DFT results

PbSnBi2 (P3m1), under biaxial strain of -0.75% in the (0001) plane
functional: DFT (PBE)
strain normal to the (0001) plane: 0.629 %

PTaF8 (Cmmm)
functional: DFT (PBE)
hole mass (harmonic mean over directions): 1.788 m_e

SnPtTe4 (P3m1)
functional: PBE+D3(BJ)
density of states within about 0.2 eV of the Fermi level: 0.445 states/eV per atom
shear modulus (Hill average): 16.45 GPa
Young's modulus (Hill average): 44.44 GPa
elastic constant C11: 91.53 GPa
elastic constant C12: 48.64 GPa
elastic constant C13: 28.83 GPa

ordered MoS1.25Se0.75 (P3m1), under biaxial strain of -2% in the (0001) plane
functional: rev-vdW-DF2
strain normal to the (0001) plane: 0.888 %

TiSeTe, nanosheet
functional: DFT (PBEsol)
density of states within about 0.2 eV of the Fermi level: 0.446 states/eV per atom
mean in-plane Young's modulus of the sheet: 49.80 N/m

CsAsF6 (cesium hexafluoroarsenate) (R-3), in the RbAsF6 lattice
functional: DFT (PBEsol)
theoretical band gap: 5.46 eV

CaF2 (calcium fluoride) (Fm-3m), (001)-plane biaxial strain: -3%, cell clamped out of plane
functional: HSE06@PBE
theoretical band gap: 9.78 eV
measured: unstrained CaF2 (Fm-3m): band gap 11.8 eV

Rb6BiAs (P4/mmm), at 4.5 gigapascals
functional: PBE+D3(BJ)
volume: 32.6 Å³/atom

Au2CoGeO4 (Pc)
functional: PBE+U
formation energy: -1.07 eV/atom

Sn3PbSi (R3m)
functional: PET-MAD-S 1.6 (machine-learned potential)
shear modulus (Hill average): 19.08 GPa
Young's modulus (Hill average): 49.82 GPa
elastic constant C11: 70.02 GPa
elastic constant C12: 30.17 GPa
elastic constant C13: 26.47 GPa
elastic constant C33: 77.70 GPa

Ta2CSi (Pmmn), at 3 gigapascals
functional: DFT-LDA
density of states within about 0.2 eV of the Fermi level: 0.544 states/eV per atom

Ge2Ga2Se5 (P-3m1)
functional: DFT-LDA
volume: 21.0 Å³/atom

Eu2Mn9Ru3As7 (P-6)
functional: PBE+U
formation energy: -0.27 eV/atom

RuCo2PtSi8 (P4/mmm)
functional: DFT (PBE)
formation energy: -0.41 eV/atom

TiZr2WSi4 (Pmm2)
functional: TPSS
remark: doubtful: it includes the strain energy of another functional's geometry
formation energy: -0.45 eV/atom

marcasite-type iron diselenide
functional: GW (G0W0@PBE)
remark: doubtful
theoretical band gap: 0.57 eV
measured: band gap 0.9 eV

α-ferric oxide (R-3c), ferromagnetic configuration
functional: vdW-DF-cx
density of states within about 0.4 eV of the Fermi level: 0.776 states/eV per atom
spin polarisation near the Fermi level: -77.99 %
largest spin moment on one atom: 0.945 μB
measured: Fe2O3 (α, corundum, R-3c): ordered moment 5 μB (for Fe, approximate, neutron diffraction)

In3PAsSb (Imm2), -0.75% biaxial strain in the (100) plane
functional: PET-MAD-S 1.6 (machine-learned potential)
volume: 29.2 Å³/atom

TaNbN2 (P3m1), +2% uniaxial strain along [11-20], other dimensions held
functional: DFT (PBEsol)
mean distance to the nearest neighbour: 2.196 Å
shortest distance from Ta to its first shell of neighbours: 2.192 Å
longest distance from Ta to its first shell of neighbours: 2.219 Å

CuSe3 (P4/mmm)
functional: DFT-LDA
remark: doubtful
density of states within about 0.2 eV of the Fermi level: 0.349 states/eV per atom
mean Fermi velocity: 11.94 10⁵ m/s

ordered Mg0.5Zn0.5O (Pmn21), +3% axial strain along [010] at fixed cross-section
functional: PBE+D3(BJ)
energy relative to the unstrained cell: 3.920 meV/atom
uniaxial stress, positive in tension: 3.966 GPa

Ga4ScAlN6 (Cm), -2.4% strain applied along the [001] axis
functional: PET-MAD-S 1.6 (machine-learned potential)
energy relative to the unstrained cell: 4.785 meV/atom
uniaxial stress, positive in tension: -5.345 GPa

NiAs-type titanium monosulfide
functional: DFT (PBE)
density of states within about 0.2 eV of the Fermi level: 0.624 states/eV per atom
mean Fermi velocity: 2.650 10⁵ m/s

LiC (Immm), under biaxial strain of -0.75% in the (100) plane
functional: PBE0@PBE
theoretical smallest direct gap: 5.402 eV

Hf2GeO6 (Immm)
functional: HSE06 hybrid DFT
theoretical band gap: 2.32 eV

4H-SiC (P63mc), +2% biaxial strain in the (11-20) plane, other dimensions held
functional: DFT (PBEsol)
energy relative to the unstrained cell: 14.28 meV/atom
mean in-plane stress, positive in tension: 10.72 GPa

PbTiO3 (lead titanate) (Amm2)
functional: r2SCAN+rVV10
remark: doubtful: it includes the strain energy of another functional's geometry
formation energy: -2.65 eV/atom
measured: PbTiO3 (macedonite, P4mm): formation enthalpy -1198.7 kJ/mol, or -2.4847 eV/atom (298.15 K)

PbSi3C2Ge2 (Cmm2), at 5 gigapascals
functional: DFT (PBE)
density of states within about 0.2 eV of the Fermi level: 0.282 states/eV per atom

Si4GeC3 (Cm), +0.75% strain applied along the [010] axis
functional: revPBE
density of states within about 0.2 eV of the Fermi level: 0.121 states/eV per atom

FeSi-type RuSi (P213), -1.5% biaxial strain in the (001) plane
functional: MACE-MPA-0 (machine-learned potential)
volume: 13.0 Å³/atom

SrPbZrTiO6 (P4mm)
functional: DFT (PBEsol)
lattice constant a: 3.988 Å
lattice constant c: 8.291 Å
density: 6.674 g/cm³
mean distance to the nearest neighbour: 2.082 Å
shortest distance from Ti to its first shell of neighbours: 1.783 Å
longest distance from Ti to its first shell of neighbours: 2.124 Å

Cs2LuAgI6 (Fm-3m)
functional: PBE+D3
theoretical smallest direct gap: 2.303 eV